First-principles data

In6AlP7 [R3m] by DFT (r2SCAN) -> E_f -0.41 eV atom⁻¹
Li2InAlS4 [I-42m] by r²SCAN50 -> volume 20.6 Å^3/atom
PdNO2Cl6 [Cmmm], at 1.5 gigapascals by r²SCAN+D3(BJ) -> a-axis length 7.488 Å, lattice parameter b 8.457 Å, c lattice constant 6.396 Å, D_calc 2.994 g/cc, mean distance to the closest neighbouring atom 1.947 Å, average distance from the Cl site to the atoms in its nearest-neighbour shell 2.302 Å
Zr3Co4Ge4 [Immm], (001) plane strained biaxially by -2.4% by PET-OMat-S (machine-learned potential) -> volume 14.5 Å^3/atom
Gd2Si2O7 [C2/m], +1.5% biaxial strain in the (100) plane by rigid-ion Morse (force field) -> strain-induced change in total energy 3.691 meV/atom, direction-averaged in-plane stress σ_ip (positive for tension) 2.856 GPa
Rh2ZnSi [P4/mmm] by MS-PBEl -> calculated band gap 0.00 eV
ZrSi2C3 [Imm2] by DFT (r2SCAN) -> electron effective mass 0.34 m0
double perovskite MgLa2GeO6, +2% [11-20] uniaxial strain by DFT (PBEsol) (remark: without LO-TO splitting) -> highest optical phonon frequency at Γ 694 1/cm